First-principles data

DFT-r2SCAN run on La2NiGaO6 (space group C2/m), spins alternating (001) planes finished: magnetic moment per atom = 0.00 μB/atom
DFT-r2SCAN run on W3Au (space group Pm-3n), +0.8% uniaxial strain along [111] finished: calculated electronic band gap = 0.00 eV
DFT-PBEsol run on MgHF (space group Pmn21) finished: absorption edge at α = 10 μm⁻¹ = 5.325 eV, optical reflectance for 589 nm light = 6.674 %, refractive index at 589 nm = 1.697, absorption index k at 589 nm = 0.000, refractive index at 193 nm = 2.282, absorption index k at 193 nm = 1.093
DFT-HSE06 run on MnCl3 (space group R-3) finished: magnetic moment per atom = 1.00 μB/atom
GLLB-SC run on Cd5HgSSe5 (space group P3m1) finished: hole eff. mass (directional harmonic avg.) = 0.226 mₑ
PET-OMAD-S (machine-learned potential) run on Lu5BiSe4 (space group Immm) finished: average volume per atom = 23.4 Å³ per atom
r²SCAN+D3(BJ) run on C10H6S2 (space group P-1), under 0.5 GPa finished: CBM effective mass = 1.38 mₑ
B3PW91 run on GeSb4Se7 (space group P-3m1) (remark: doubtful) finished: calculated electronic band gap = 0.73 eV
DFT-HSE06 run on Sc3Pd2Hg (space group P4/mmm) finished: density of electronic states g(E) within roughly 0.2 eV on either side of the Fermi level = 0.484 states/eV per atom
CHGNet 0.3.0 (machine-learned potential) run on Y3RhAgPdGa3 (space group P-6), -1.5% uniaxial strain along [11-20] finished: strain energy = 0.229 meV atom⁻¹, uniaxial stress (+ tensile, − compressive) = -0.212 GPa
HSEsol run on Pb2CdSnTe4 (space group Cccm) finished: calculated electronic band gap = 0.00 eV
mBJ run on MgLaNO (space group Pca21) (remark: doubtful) finished: CBM effective mass = 1.48 mₑ